First-principles data

ReTcB4 [Pmmn], spin-orbit: if heavy by the Boltzmann equation for a metal (on r2SCAN's electron-phonon coupling, with PBEsol's spin-orbit correction) => r2SCAN electron-phonon resistivity at room temperature, SOC-corrected where applicable 7.16 uOhm cm, ρph(300 K) along the best-conducting direction (r2SCAN, SOC-corrected where applicable) 3.48 uOhm cm, resistivity anisotropy ρ_max/ρ_min (r2SCAN, with any spin-orbit correction) 4.78, r2SCAN electron mean free path at room temperature, including any spin-orbit correction 16.6 nm, Drude relaxation time at room temperature (r2SCAN, with any spin-orbit correction) 22.2 fs, r2SCAN square-wire resistivity ρ (w = 8 nm, T = 300 K, any SOC correction included) 7.0 uOhm cm
In4Te2Se3 [P-3m1], spin-orbit: if heavy by the Boltzmann equation for a metal (on r2SCAN's electron-phonon coupling, with PBEsol's spin-orbit correction) => r2SCAN electron-phonon resistivity at room temperature, SOC-corrected where applicable 64.60 uOhm cm, ρph(300 K) along the best-conducting direction (r2SCAN, SOC-corrected where applicable) 45.53 uOhm cm, resistivity anisotropy ρ_max/ρ_min (r2SCAN, with any spin-orbit correction) 8.71, r2SCAN electron mean free path at room temperature, including any spin-orbit correction 5.2 nm, Drude relaxation time at room temperature (r2SCAN, with any spin-orbit correction) 5.9 fs, r2SCAN square-wire resistivity ρ (w = 8 nm, T = 300 K, any SOC correction included) 63.8 uOhm cm
Mo3GeSi5 [Fmm2], spin-orbit: if heavy by phonons alone in r2SCAN, at 300 K => r2SCAN electron-phonon resistivity at room temperature, SOC-corrected where applicable 15.62 uOhm cm, r2SCAN electron mean free path at room temperature, including any spin-orbit correction 41.0 nm
Hf3GaN [Cmcm], spin-orbit: if heavy by the Boltzmann equation for a metal (on r2SCAN's electron-phonon coupling, with PBEsol's spin-orbit correction) => r2SCAN electron-phonon resistivity at room temperature, SOC-corrected where applicable 32.69 uOhm cm, ρph(300 K) along the best-conducting direction (r2SCAN, SOC-corrected where applicable) 16.93 uOhm cm, resistivity anisotropy ρ_max/ρ_min (r2SCAN, with any spin-orbit correction) 5.36, r2SCAN electron mean free path at room temperature, including any spin-orbit correction 4.8 nm, Drude relaxation time at room temperature (r2SCAN, with any spin-orbit correction) 9.3 fs, r2SCAN square-wire resistivity ρ (w = 8 nm, T = 300 K, any SOC correction included) 22.9 uOhm cm
Ba5ZrNb3O13 [I4mm], spin-orbit: if heavy by phonons alone in r2SCAN, at 300 K => r2SCAN electron-phonon resistivity at room temperature, SOC-corrected where applicable 29.78 uOhm cm, r2SCAN electron mean free path at room temperature, including any spin-orbit correction 9.0 nm
Sc3Zr2N5 [Immm], spin-orbit: if heavy by phonons alone in r2SCAN, at 300 K => r2SCAN electron-phonon resistivity at room temperature, SOC-corrected where applicable 13.06 uOhm cm, r2SCAN electron mean free path at room temperature, including any spin-orbit correction 12.0 nm
VCr3B8 [Pm], spin-orbit: if heavy by phonons alone in r2SCAN, at 300 K => r2SCAN electron-phonon resistivity at room temperature, SOC-corrected where applicable 15.07 uOhm cm, r2SCAN electron mean free path at room temperature, including any spin-orbit correction 7.8 nm
YCu4Si3 [P4/mmm], spin-orbit: if heavy by phonons alone in r2SCAN, at 300 K => r2SCAN electron-phonon resistivity at room temperature, SOC-corrected where applicable 8.97 uOhm cm, r2SCAN electron mean free path at room temperature, including any spin-orbit correction 14.3 nm
ZrSiSe [P4/nmm], spin-orbit: if heavy by phonons alone in r2SCAN, at 300 K => r2SCAN electron-phonon resistivity at room temperature, SOC-corrected where applicable 19.85 uOhm cm, r2SCAN electron mean free path at room temperature, including any spin-orbit correction 37.6 nm
Sc3Se4 [R-3m], spin-orbit: if heavy by phonons alone in r2SCAN, at 300 K => r2SCAN electron-phonon resistivity at room temperature, SOC-corrected where applicable 120.71 uOhm cm, r2SCAN electron mean free path at room temperature, including any spin-orbit correction 3.1 nm
Li3Pd4Al [Im-3m], spin-orbit: if heavy by phonons alone in r2SCAN, at 300 K => r2SCAN electron-phonon resistivity at room temperature, SOC-corrected where applicable 6.18 uOhm cm, r2SCAN electron mean free path at room temperature, including any spin-orbit correction 22.3 nm
Mg4IrPd [I422], spin-orbit: if heavy by the Boltzmann equation for a metal (on r2SCAN's electron-phonon coupling, with PBEsol's spin-orbit correction) => r2SCAN electron-phonon resistivity at room temperature, SOC-corrected where applicable 8.00 uOhm cm, ρph(300 K) along the best-conducting direction (r2SCAN, SOC-corrected where applicable) 6.50 uOhm cm, resistivity anisotropy ρ_max/ρ_min (r2SCAN, with any spin-orbit correction) 2.29, r2SCAN electron mean free path at room temperature, including any spin-orbit correction 18.2 nm, Drude relaxation time at room temperature (r2SCAN, with any spin-orbit correction) 20.9 fs, r2SCAN square-wire resistivity ρ (w = 8 nm, T = 300 K, any SOC correction included) 23.8 uOhm cm